According to PBE, Mo4N6WZr (P3m1) (under an applied pressure of 8 GPa) has a density of states within about 0.4 eV of the Fermi level of 0.404 states/eV per atom.